Computed values

[r2SCAN+rVV10] H-terminated Si(001)-(2×1), reaction H* + H* → H2(g) (recombinative desorption) at neighbouring atoms of two dimers in one row (Si-H and Si-H), surface cell area 2.36 nm²: TS distance between the two H atoms that become bonded = 0.80 angstrom, R(Si-H) in the transition-state geometry, shorter of the two bonds broken = 2.26 angstrom, R(Si-H) in the transition-state geometry, longer of the two bonds broken = 2.27 angstrom, lower bound on the imaginary frequency of the transition state = 347 cm-1
[r2SCAN+rVV10] H-covered Ge(001)-2×1, with its top layer of Si, reaction H* + H* → H2(g) (recombinative desorption; both atoms leave one Si atom) with both atoms from the first of two neighbouring top atoms that aren't dimerised (SiH-H and SiH-H), surface cell area 2.56 nm² (remark: the saddle covers only part of the step): TS distance between the two H atoms that become bonded = 1.03 angstrom, R(Si-H) in the transition-state geometry, shorter of the two bonds broken = 1.58 angstrom, R(Si-H) in the transition-state geometry, longer of the two bonds broken = 1.67 angstrom, lower bound on the imaginary frequency of the transition state = 714 cm-1
[r2SCAN+rVV10] 4H-SiC(0001):H (one Si–H bond per topmost Si), reaction Si-H* + BuSH → Si-SBu* + H2 (BuSH = butanethiol), 0.98 nm² surface unit cell (remark: on the hexagonally stacked one of this polytype's two terraces): H-H separation at the saddle point (bond formed in the reaction) = 1.11 angstrom, S–Si separation at the saddle point for the bond that forms = 2.54 angstrom, dTS(Si–H) of the bond cleaved in the reaction = 1.77 angstrom, dTS(S–H) of the bond cleaved in the reaction = 1.51 angstrom, lower bound on the imaginary frequency of the transition state = 974 cm-1, ΔE_ZPE of the transition state with respect to the isolated reactants = -0.05 eV
[r2SCAN+rVV10] otherwise clean Ge(001)-2×1 at ε∥ = −1.5%, reaction H* + H* → H2(g) (recombinative desorption) at the two atoms of one dimer (Ge-H and Ge-H), surface cell area 2.48 nm² (remark: other bonds change too; the surface rearranged as it relaxed): TS distance between the two H atoms that become bonded = 1.10 angstrom, R(Ge-H) in the transition-state geometry, shorter of the two bonds broken = 1.69 angstrom, R(Ge-H) in the transition-state geometry, longer of the two bonds broken = 1.99 angstrom, lower bound on the imaginary frequency of the transition state = 1172 cm-1
[r2SCAN+rVV10] SiO₂ (amorphous, OH coverage 4.1 nm⁻²), reaction O-H* + SiH2I2 → O-SiHI2* + H2 (first ligand exchange), 1.45 nm² surface cell (remark: one patch of a glass that a learned potential made): H-H distance at the transition state (a bond that the reaction forms) = 1.14 Å, saddle-point distance R(Si···O) of the bond formed in the reaction = 1.74 angstrom, saddle-point distance R(H···O) of the bond formed in the reaction = 1.07 angstrom, O-H distance at the transition state (a bond that the reaction breaks, shorter of two) = 1.11 Å, O-H distance at the transition state (a bond that the reaction breaks, longer of two) = 1.41 Å, TS bond length of the scissile Si-H bond = 1.60 angstrom